[DFT (r2SCAN)] TaNb3O10 (Pm): mean Nb–neighbor distance (5 nearest neighbors) = 1.927 Å